DFT results

PET-OMat-S (machine-learned potential) gives Cs2CaMn2Te4 (C2/m) (remark: not the ground state; without LO-TO splitting) a top optical phonon of 209 cm-1.